Computed values

r²SCAN+rVV10 predicts that FE KNbO3 (tetragonal, P4mm, (001) orientation) contacted on both sides by TiC(001) electrodes shorted together (17 cation planes thick, ending in KO, rock-salt TiC strained to fit the film, abrupt single-domain model) (remark: not checked against measurements; the electrode is strained by up to 8.1%; carriers spilled into the film in r2SCAN+rVV10, so barriers and fields reflect a pinned band edge, not the interface) has a Pz(E = 0) of the mid-film structure of 18.2 μC cm⁻². PBEsol at r²SCAN's lattice gives H_i-F_O in ferroelectric orthorhombic hafnium oxide (C1-symmetric defect at the 3-fold O site, q = 0) a smallest bond length r(H–Hf) at the defect centre of 1.962 Å and a F-H bond distance at the defect site of 2.029 Å. ωB97M-V/SMD//B3LYP-D4 with 12 explicit outer waters gives [Hf(HO2)2(O2)(OH)2]²⁻(aq) (pentagonal bipyramidal, singlet, ligand bound by 4 O and 1 OH, protonated at O and coordinated O; ligand, in any protonation state: peroxide) a total outer-water charge (IAO) of -0.66 e. r²SCAN + transition-state theory predicts that interstitial H in amorphous InGaZnO4 of low density (4.75 g/cm³) (168-atom sample no. 2) (remark: a learned potential made the glass; the activation energy is too high, to judge by measurements) has a defect diffusivity at 100 °C in charge state +1, as log10(D in cm²/s) of -21.9, a defect diffusivity at 200 °C in charge state +1, as log10(D in cm²/s) of -17.6, a defect diffusivity at 300 °C in charge state +1, as log10(D in cm²/s) of -14.7 and a defect diffusivity at 400 °C in charge state +1, as log10(D in cm²/s) of -12.7. r²SCAN+rVV10//rev-vdW-DF2 predicts that the surface reaction NH3_ads → NH2_ads + H_ads on RhAl(110), Al/Rh termination (remark: the same calculation in rev-vdW-DF2 missed its lab check) has an activation energy from the adsorbed reactant of 1.28 eV and a transition-state energy referenced to the vapour-phase reactant of 0.27 eV. rev-vdW-DF2//r²SCAN+rVV10 predicts that the reaction Ru(dmpd)* + H2 → RuH(dmpd)* + H* (with that H on an atom that held the fragment) on amorphous SiO2 with 4.1 OH per nm², carrying the product of O-H* + Ru(dmpd)2 → O-Ru(dmpd)* + Hdmpd (1.45 nm² supercell) (remark: not checked against measurements; one patch of a glass that a learned potential made; the precursor's own reaction is doubtful; the slab has a lower form) has an activation energy from the adsorbed state of 0.84 eV, an apparent barrier (transition state vs. separated reactants) of 0.33 eV and an energy change of reaction from isolated reactants to adsorbed products of 0.08 eV. r²SCAN-D4//ωB97X-D3(BJ) predicts that the pre-reaction complex of the gas-phase protolysis IrF6 + HI → IrF5I + HF (quartet state) (remark: not checked against measurements; strong spin-orbit coupling is left out) has a relative enthalpy at 298 K (vs. separated reactants) of 18.7 kJ/mol. PBE0-D3(BJ)/SMD//B3LYP-D4 with no outer waters predicts that the aqueous conversion of [Ca(NO3)(H2O)6]⁺ (distorted dodecahedral, singlet, ligand bound by 2 O) to [Ca(NO3)(H2O)5]⁺ (pentagonal bipyramidal, singlet, ligand bound by 2 O) (balanced by liquid water; ligand, in any protonation state: nitrate) (remark: not checked against measurements) has a standard Gibbs free energy change at 25 °C of -6.5 kJ/mol. B2GP-PLYP-D3(BJ)//ωB97X-D3(BJ) predicts that the gas-phase ion-pair formation e⁻ + Si(CH2tBu)Cl3 → Si(CH2tBu)Cl2⁺ + Cl⁻ + e⁻ (remark: not checked against measurements) has a thermochemical threshold at 0 K of 8.01 eV. r²SCAN on PBEsol geometries predicts that randomly distributed Al vacancies in IrAl (space group Pm-3m, no. 221) (6.1 defects per 100 lattice sites, i.e. 12% of the Al sublattice) has a density of states at the Fermi level of 0.22 states/(eV atom). HSE06-D3(BJ)//r²SCAN+rVV10 predicts that the reaction Mo(C6H6)2 → Mo(C6H6)* + C6H6 on Si(100)-(2×1), with one H on each dimer atom (1.18 nm² cell) (remark: not checked against measurements; other bonds change too) has an E_des of the gaseous product of 0.48 eV. a collision-limit estimate on r²SCAN-D4//PBE0-D3(BJ) with Lindemann falloff gives the gas-phase reaction Cu(P(CH3)3)Cp → Cu(P(CH3)3) + Cp (remark: not checked against measurements) a log10 of the upper limit to the rate constant in s⁻¹ at 300 °C in 100 Pa of N2 of -11.8. r²SCAN+rVV10 predicts that the previously adsorbate-free (100) face of MgO loaded with 11.4 HBr per square nanometer (1.41 nm² surface cell) (remark: a rebuilt layer, which a real surface needn't reach) has a number of broken back bonds per cell of 33. scalar-relativistic r²SCAN gives the Zn + Xe system (two neutral atoms in free space) (most stable electronic state found within the spin-unrestricted approach) (remark: spin-contaminated, so the true ground state's may differ) a N↑ − N↓ at 0.6 Å separation of 0.00. r²SCAN on rescaled RPBE geometries predicts that N trapped at a vacancy in Fe (space group Im-3m) (ferromagnetic, N next to 5 Fe, including the vacancy's formation, N taken from N2 gas) (remark: not checked against measurements; this functional tends to overestimate metals' moments) has a heat of solution without zero-point correction of 1.38 eV and a solution energy including RPBE zero-point energy of 1.39 eV. RPBE//rev-vdW-DF2 gives the RhSi(011) surface process RhF6* + SiCl3* → RhF5* + SiCl3F* (terminating layer Si, MnP-type crystal, axis order b < a < c) (remark: this method puts whole depositions too far uphill) a surface reaction energy ΔE, each adsorbate in its own cell of -1.66 eV. G₀W₀@r²SCAN + r²SCAN+rVV10 relaxation energies gives the Si_i defect in hexagonal boron nitride (remark: a lower state may be missing; a charge may not be stable; an unsure finite-size correction; the host's gap may be too narrow; not converged with the cell's size; not checked against measurements) a (2-/3-) thermodynamic transition level above the valence band edge of 6.12 eV. harmonic transition-state theory on rev-vdW-DF2 predicts that the reaction Al(C2H5)Cl2* → AlCl2* + C2H5* on Al-terminated Al3Ta(110) (remark: this method missed its lab check on barriers; the saddle is mainly another motion than the bond's breaking) has a log10 kf(200 °C) in s⁻¹ of 5.4, a log10 kf(300 °C) in s⁻¹ of 6.6, a log10 kf(400 °C) in s⁻¹ of 7.5, a 300 °C reverse rate constant per site at unit coverages, log10(k/s⁻¹) of 10.9 and a reactive sticking coefficient at 300 °C (log10) of 0.0. ωB97M-V/SMD//B3LYP-D4 predicts that attack by two HF(aq) on the SiN_x model cluster Si(NH2)3-N(SiH3)2 with rupture of the Si–N bond (3 additional explicit water molecules, 1 M preassociated etchant, alternative associative pathway, not the lowest path found) (remark: this method missed its lab check; ωB97M-V's Si-N barriers are far below those from measured etch rates) has a Gibbs energy of activation at 25 °C taken as the largest increase from the reactants or any preceding minimum of 100.4 kJ/mol. LAK predicts that η2-CuAl (space group C2/m, no. 12) (remark: not checked against measurements) has a SF, summed over both spins of 24.8 Å⁻², a Fermi velocity averaged over the Fermi surface of 11.7 ×10⁵ m/s and a density of states at the Fermi level of 0.189 states/(eV atom). a mean-field microkinetic model on optB88-vdW//rev-vdW-DF2 (worse than guessing on published processes) gives the MoO2Cl2/(CH3)2NNH2 thermal ALD process for Mo on Mo(110) (doses: 10 Pa for 2 s then 100 Pa for 10 s, with 5 s purges) (remark: this model missed its lab check; saturation is unsure, as dense layers rebuild the surface; no growth of Mo; that may be false, as this functional puts deposition too far uphill; not yet steady) a net growth per cycle of molybdenum at a deposition temperature of 100 °C of 0.00 atoms/nm². r²SCAN+rVV10//rev-vdW-DF2 predicts that adsorbed Mo(CO)3 on Si-terminated Mo3Si(110) (remark: the same calculation in rev-vdW-DF2 missed its lab check) has a formation energy relative to Mo(s), CH4(g), H2O(g) and H2(g) of 4.68 eV. DFT-PBEsol gives Cl-substituted O site in an a-HfO2 stack with TaN(001) electrodes on both sides and 4.8 more O per square nanometre (2.0 Å from the outermost atomic plane of the electrode at interface 1, coordinated by 2 Hf and 1 Ta, 8.0×10¹³ cm⁻²) (remark: one site in one model; includes a wider rearrangement of the stack; not checked against measurements) a formation energy with the electron reservoir at the electrode Fermi level and Cl2 and O2 molecules as the atomic reservoirs of 3.20 eV. LAK on r²SCAN geometries gives an O atom (bonded to 3 Ga; 3.95 Å from the defect) at interstitial H (charge -1; as a hydroxyl; nearest metals Ga at 2.4 Å, Ga at 2.7 Å, Ga at 3.6 Å, Ga at 3.7 Å and Ga at 3.7 Å) in amorphous-phase Ga2O3 (remark: such values missed their lab check; a learned potential made the glass; metals trap two of the electrons, and in HSE06 such forms are almost never as stable as charge +1) a ¹⁷O NMR quadrupolar coupling parameter C_Q of 5.45 MHz. hybrid DFT (HSE06) gives an O atom (bonded to 1 H at 0.97 Å, 2 In at 2.13 to 2.18 Å and 1 Hf at 2.49 Å; bonded to the added H; 0.7 Å into the amorphous In2O3 from the interface) at an O vacancy with added 2 H (charge +4; 2.1 Å into the amorphous In2O3 from the interface) in a stack of amorphous HfO2 on amorphous In2O3 (remark: one small model of the interface; the passivant doesn't stay bonded at the defect) an O IAO charge (ground state) of -0.74 e. DFT (r2SCAN) gives Ti_Si at the (211) twin boundary in C11b WSi2 (Si substitutional site, 1.2 Å off the boundary plane, 1 solute/0.85 nm²) (remark: not checked against measurements) a solute segregation energy, referenced to a substitutional site in bulk WSi2 (negative values favour segregation) of -0.70 eV. PBE0-D3(BJ)//ωB97X-D3(BJ) gives the dissociation of ReI4 into ReI3 and I in the gas phase (remark: not checked against measurements) a bond dissociation energy at 0 K of 2.25 eV. r²SCAN+rVV10//rev-vdW-DF2 predicts that CH3CH2C_ad → CH3CHC_ad + H_ad on Al-terminated γ-TiAl (110) (remark: not checked against measurements; the slab's lower magnetic state isn't used) has a surface reaction energy ΔE, each adsorbate in its own cell of 0.00 eV. rev-vdW-DF2//r²SCAN+rVV10 predicts that the removal of one surface atom as GeBr2(g) on clean p(2×2)-reconstructed Ge(100) surface with asymmetric (buckled) dimers after uptake of 3.1 HBr/nm² (1.28 nm² surface cell) (remark: not checked against measurements; an upper bound) has an E_rem, lowest value among the sites found, any ligands sourced from the surface of 3.26 eV. CCSD(T)//ωB97X-D3(BJ) predicts that the gas-phase dissociative ionization e⁻ + GaMe2Cl → GaMeCl⁺ + CH3 + 2 e⁻ (remark: not checked against measurements) has a thermochemical threshold at 0 K of 10.23 eV. r²SCAN-D4//ωB97X-D3(BJ) gives gaseous MnO2F (name: fluorodioxomanganese) (remark: not checked against measurements; a ground state's spin is unsure) an adiabatic ionisation energy to the rearranged cation of 10.76 eV, a vertical EA of 2.38 eV and a vertical electron detachment energy of the anion of 3.07 eV. RPBE//rev-vdW-DF2 gives CHNH2(ads) → CHNH(ads) + H(ads) on the Cu(111) surface (remark: not checked against measurements) a surface reaction energy ΔE, each adsorbate in its own cell of 0.28 eV.